## InS, sheet
r2SCAN meta-GGA results
ionisation energy: 6.00 eV

## wurtzite InSb (P6_3mc, hexagonal), (10-10) surface plane, d_slab = 4.0 Å
PW91 results
ionisation energy: 4.70 eV
observed: InSb (F-43m): ionisation energy 4.77 eV (photothreshold)